DFT (r2SCAN) predicts that Ga2Au4Ca in I4/mmm has an interband ε2 (0.5 eV) of 64, an interband ε2 (0.75 eV) of 93, an interband ε2 (1 eV) of 66, an interband ε2 (1.25 eV) of 41, an interband ε2 (1.5 eV) of 32 and an interband ε2 (2 eV) of 17.